First-principles data

Q: What does PBE0-D3(BJ)//ωB97X-D3(BJ) give for the gas-phase DI channel e⁻ + C2H3 → 2e⁻ + C2H2⁺ + H (parent molecule: vinyl radical) (remark: not checked against measurements)?
A: The thermochemical threshold Eth(0 K) is 12.87 eV.

Q: What does RPBE-D3//r2SCAN+rVV10 give for AlEt3 adsorbed on fluorinated wurtzite ZnO(10-10), with 11.9 F per nm² (coverage 0.75 × 10¹⁴ cm⁻², molecular state) (remark: not checked against measurements; counts from the monomer, though the vapour can be largely dimers; the surface is metastable, as it has a lower form; a bond of the surface opens)?
A: The adsorption energy, defined as E(adsorbate/surface) − E(surface) − E(free adsorbate) is -1.65 eV.

Task: estimate the HSE06 hybrid DFT result for interstitial O in amorphous In-Ga-Zn oxide (In:Ga:Zn = 1:1:4) (at a site where it rests at charge 0 as a peroxide ion, with O bonded to Zn at 2.00 Å, In at 2.23 Å, and O bonded to Zn at 1.97 Å, Zn at 1.98 Å, Fermi level at the conduction band minimum, against ½O2) (remark: a learned potential made the glass; not checked against measurements, and a related check on crystals missed; one site in one model).
Answer: formation energy at charge 0 0.75 eV

Q: What does HSE06 hybrid DFT give for Fe_Pt in free-standing monolayer 1T-PtSe2 (remark: such sites, shapes and spins missed their lab check)?
A: The total magnetic moment (spin only) in charge state +1 is 3 μB, the nearest-neighbour Fe–Se distance in charge state +1 is 2.48 Å, the net atomic charge of Fe from Bader analysis, charge state +1 is 1.03 e, the nearest-neighbour Fe–Se distance in charge state 0 is 2.48 Å, the net atomic charge of Fe from Bader analysis, charge state 0 is 0.93 e and the total magnetic moment (spin only) in charge state -1 is 5 μB.

Task: estimate the HSE06 hybrid DFT result for Mn on Si's site in Si2N2O (space group Cmc21) (in its lowest form at each charge) (remark: the supercell may bias an open shell's anisotropy; not checked against measurements).
Answer: ΔEf (q = 0) at a hydrostatic volume change ΔV/V0 = -1.5% 49 meV, ΔEf (q = 0) at a hydrostatic volume change ΔV/V0 = +1.5% -58 meV, strain-induced shift in formation energy under -2% in-plane biaxial strain on (001), charge state q = 0 94 meV, strain-induced shift in formation energy under +2% in-plane biaxial strain on (001), charge state q = 0 -270 meV, formation energy change ΔE_form of the defect in charge state 0 (uniaxial stress ∥ [100], -1% strain) 49 meV and formation energy change ΔE_form of the defect in charge state 0 (uniaxial stress ∥ [100], +1% strain) -66 meV

Task: estimate the r2SCAN+rVV10 result for the band of the rock of SiH3 bonded to C (the higher in wavenumber of 2 such; 2 modes per cell) at the reacting site after the step SiH4(g) → SiH3* + H* (at the two atoms of one dimer (bare Si and bare C)) on clean Si(001)-(2×1) surface (simulation cell of 2.4 nm²) (remark: the structure has an imaginary mode, so may not be a minimum; the product may have lower forms).
Answer: lowest harmonic frequency in the band 680 1/cm and harmonic frequency ω of the band's highest-frequency mode 715 1/cm

Task: estimate the rev-vdW-DF2 result for ZnF* on Mo(110) (remark: this method missed its lab check; some starts fell apart, so it may be short-lived).
Answer: formation energy relative to Zn(s), HF(g) and H2(g) -1.35 eV

Q: What does rev-vdW-DF2 give for an ordered monolayer of the thiol C4H10S (R-SH → RS* + ½ H2, R = butyl) on bare Ir(111) (3.93 molecules per nm², 1 per cell)?
A: The tail gauche bond count is 0 per cell, the mean number of surface anchoring bonds is 3 per molecule and the average length of the bonds between the molecule's sulfur and surface iridium is 2.55 Å.

Task: estimate the transition-state theory on HSE06-D3(BJ)//r2SCAN+rVV10 result for the reaction SiCl2(g) + H* → SiHCl2* (insertion in a surface bond) at a surface Si atom on H-covered pseudomorphic Si0.5Ge0.5(001)-2×1 with the in-plane lattice of Si, film strain −2.0% (surface supercell of 2.36 nm²) (remark: not checked against measurements; one random arrangement of the alloy).
Answer: log₁₀ of the rate of crossing the barrier from the gas, per free site, in s⁻¹, at p = 1 Torr and T = 400 °C 2.2, log₁₀ of the rate of crossing the barrier from the gas, per free site, in s⁻¹, at p = 1 Torr and T = 600 °C 2.0, log₁₀ of the rate of crossing the barrier from the gas, per free site, in s⁻¹, at p = 1 Torr and T = 800 °C 2.0, log₁₀ of the rate of crossing the barrier from the gas, per free site, in s⁻¹, at p = 1 Torr and T = 1000 °C 2.0, log10 of the rate coefficient in s⁻¹ for crossing the barrier out of the adsorbed state at 400 °C 6.5 and log10 of the rate coefficient in s⁻¹ for crossing the barrier out of the adsorbed state at 600 °C 7.8

Task: estimate the rev-vdW-DF2 result for an adlayer of atomic B on Ru(10-11) (0.93 nm² cell).
Answer: average formation energy per adsorbed species at 22.7 per square nanometre, relative to BH3 and H2 in the gas phase -1.42 eV and average formation energy per adsorbed species at 23.8 per square nanometre, relative to BH3 and H2 in the gas phase -1.42 eV

Q: What does ωB97M-V//ωB97X-D3(BJ) give for the dissociation of gaseous LaI2(OH) into LaI2 and OH (remark: not checked against measurements)?
A: The dissociation energy at 0 K is 5.66 eV.

Q: What does rev-vdW-DF2//r2SCAN+rVV10 give for an inhibitor layer of diethyl disulfide (bound by Et2S2 → 2 C2H5S*) on pristine W(110) (supercell area of 1.48 nm²) (remark: r2SCAN+rVV10 missed its lab check on layers' densities and losses)?
A: The ΔE_rxn per added molecule, 0 → 0.7 nm⁻² is -5.04 eV, the ΔE_rxn per added molecule, 0.7 → 1.3 nm⁻² is -4.96 eV, the ΔE_rxn per added molecule, 1.3 → 2 nm⁻² is -4.84 eV, the ΔE_rxn per added molecule, 2 → 2.7 nm⁻² is -3.79 eV and the ΔE_rxn per added molecule, 2.7 → 3.4 nm⁻² is -2.49 eV.